{"compound": "Pt2TaSi", "space_group": "Pmc2_1", "system": "-0.75% [001] uniaxial strain", "method": "PBE", "maximum first-shell bond length around platinum [Å]": 3.003, "⟨ε⊥⟩ [%]": 0.162}
{"compound": "Fe2PtNi", "space_group": "Pmmm", "system": "+1.2% [010] uniaxial strain", "method": "PBEsol", "maximum first-shell bond length around platinum [Å]": 2.625, "⟨ε⊥⟩ [%]": -0.385}